- SnInSe3 (P-31m, No. 162), nanosheet, 2L: PBEsol+D3(BJ) E_vac − E_CBM 4.89 eV
- CuBC4N4 (P-43m), W substituting for Cu, 1 in 4: PBEsol total magnetization of the cell 1 Bohr magnetons, maximum local spin moment 0.153 Bohr magnetons
- Co6Sc2B (Fm-3m, No. 225), neutral boron vacancy (VB), vs. pure elements, 36 atoms/cell: BEEF-vdW (remark: doubtful: it includes the strain energy of another functional's geometry) E_f 1.16 eV
- RuGeSi (P4/nmm, No. 129), (100) face, 10.2 Å thick film: BLYP specific surface energy 0.65 J/m2
- NiHfSi3 (Cmmm, No. 65), (100) face, 7.7 Å thick film: MACE-MPA-0 (machine-learned potential) specific surface energy 1.50 J/m2
- LiAuP2 (C2/m), Hg substituting for Au, 1 in 12: r²SCAN+SOC (remark: doubtful: it includes the strain energy of another functional's geometry) ΔE_sub 0.66 eV
- Sn2Ni8Sb (Immm, No. 71): r2SCAN DOS within ~0.4 eV of EF 0.760 states/eV per atom
- La2PdCu3Al4 (P-4m2), Si substituting for Al (site 1 of 3), 1 in 16: r²SCAN+SOC (remark: doubtful: it includes the strain energy of another functional's geometry) ΔE_sub -0.22 eV
- Bi5TiLa3 (P63/mcm, No. 193): r2SCAN (remark: doubtful) DOS within ~0.4 eV of EF 0.343 states/eV per atom
- MgNi3 (P63/mmc): PBEsol a 5.140 Å, unit-cell edge length c 4.109 Å, ρ 7.079 g/cc, mean nearest-neighbor separation 2.484 Å, separation of the closest pair of atoms 2.455 Å
- BeSiSb2 (I-42d, No. 122), (110) face, 8.2 Å thick film: HSE06 E_vac − E_VBM 5.09 eV
- HgCu2GeSe2Te2 (C2, No. 5), tellurium-site arsenic (AsTe), 1 of 8 replaced: PBEsol ΔE_sub 0.43 eV
- Hf3N (P6322, No. 182), (11-20) face, 13.8 Å thick film: PBEsol electron work function 3.40 eV
- Fe2Sc3Mg (P4/mmm, No. 123), (101) face, 11.9 Å thick film: HSE06 DOS within ~0.2 eV of EF 0.429 states/eV per atom, spin polarisation near the Fermi level 10.75 %, maximum local spin moment 3.145 Bohr magnetons
- Li4MoO5 (P-1), P substituting for O (site 2 of 5), 1 in 20: DD-PBE0 (remark: doubtful) computed largest gap near EF 2.210 eV
- Ni5Nb (F-43m, No. 216), niobium-site tungsten (WNb), 1 of 4 replaced: r2SCAN ΔE_sub 1.25 eV
- Sn5BiSe6 (C2/m): optB88-vdW DOS within ~0.4 eV of EF 0.322 states/eV per atom
- BiIn2Pd8 (Cmmm, No. 65), indium-site tin (SnIn), 1 of 6 replaced: optB86b-vdW DOS within ~0.4 eV of EF 0.431 states/eV per atom
- GaRb4I5 (I4, No. 79): MS-PBEl computed minimum direct energy gap 3.632 eV
- TiSn3S8 (P2/m), sheet, 2 layers: r²SCAN+D3(BJ) E_vac − E_VBM 6.77 eV
- PdNi5 (P-6m2), (11-20) surface, 6.3 Å film: EAM (force field) specific surface energy 1.83 J/m2
- HfCu2Rb2Te4 (C222, No. 21), tellurium-site selenium (SeTe), 1 of 16 replaced: HSE06 a 6.253 Å, cell length b 14.93 Å, unit-cell edge length c 6.252 Å, average bond length at the dopant site (3 nearest neighbors) 2.533 Å, per-atom volume change ΔV/V0 -0.852 %
- Cu2SiSe4 (I-42m, No. 121): HSE06 DOS within ~0.4 eV of EF 0.593 states/eV per atom
- Zn4Cd2SSe5 (Cm, No. 8): PBEsol cell volume per atom 23.7 Å³ per atom